Q: What does PBEsol+SOC give for a two-dimensional crystal of WMoS4 (+2.25% biaxial strain in its plane)?
A: The ionisation energy is 5.75 eV.